Simulation summary

formula & system & method & remark & ν$_{imag}$ of F, frozen host, lowest of three modes [1/cm] & intermediate of the three vibrational eigenfrequencies of the F atom in a static host [1/cm] & highest of the three local vibrational mode (LVM) frequencies of F in the frozen host [1/cm] \\
\hline
additional F atom in a-W$_{4}$N & in one cell, at the highest saddle of the easiest endless path, with nearby atoms W 2.03, W 2.05, W 2.38 Å away & DFT-r2SCAN & a learned potential made the glass & 169 & 215 & 573 \\